First-principles data

We ran HSE06 on tetragonal Ta5Pd in P4/mmm (remark: doubtful: it includes the strain energy of another functional's geometry) and found that its ΔE_f is -0.12 eV per atom.